Calculated properties

According to r²SCAN, orthorhombic AlPd$_{2}$La$_{2}$ (211) (space group Immm, #71) has a surface energy of 0.99 J/m².
According to r²SCAN, triclinic ZrHfO$_{4}$ (110) (space group P$\bar{1}$, #2) has a surface energy of 1.51 J/m².
At the r²SCAN level, tetragonal Mo$_{4}$VSi$_{3}$ (310) (space group I4/mcm, #140) shows a surface energy of 2.71 J/m².
According to r²SCAN, hexagonal Ti$_{2}$GeN (20$\bar{2}$1) (space group P6$_{3}$/mmc, #194) has a surface energy of 1.63 J/m².
At the r²SCAN+rVV10 level, the (20-21) surface of Rb2Tl4O7 (space group P-31m) (remark: perhaps lowered by a distortion) shows a surface energy of 0.77 J/m².
At the r²SCAN level, monoclinic GaInTe$_{3}$ (010) (space group Cc, #9) shows a surface energy of 0.29 J/m².
At the r²SCAN+rVV10 level, tetragonal Sn$_{2}$HgCaP$_{4}$ (103) (space group I$\bar{4}$, #82) shows a surface energy of 0.67 J/m².
At the r²SCAN level, orthorhombic Ru$_{2}$NdB$_{2}$ (101) (space group Fddd, #70) shows a surface energy of 1.92 J/m².
At the r²SCAN+rVV10 level, orthorhombic InLa$_{2}$Te (111) (space group Cmcm, #63) shows a surface energy of 0.79 J/m².
According to r²SCAN, monoclinic AlCuTeS (11$\bar{1}$) (space group Cc, #9) has a surface energy of 0.46 J/m².
According to r²SCAN, the (20-3) surface of K4ThO4 (space group C2/m) has a surface energy of 0.27 J/m².
According to r²SCAN, orthorhombic TiRhLiO$_{4}$ (211) (space group Imma, #74) (remark: may be polar) has a surface energy of 1.41 J/m².
According to r²SCAN, orthorhombic InZnBa$_{3}$ (120) (space group Pmc2$_{1}$, #26) has a surface energy of 0.41 J/m².
According to r²SCAN+rVV10, aragonite-type PbCO$_{3}$ (210) has a surface energy of 0.43 J/m².
At the r²SCAN level, B2 CdAg (110) shows a surface energy of 0.84 J/m².
At the r²SCAN level, rhombohedral La$_{3}$PbO$_{6}$ (0001) (space group R$\bar{3}$, #148) shows a surface energy of 0.67 J/m².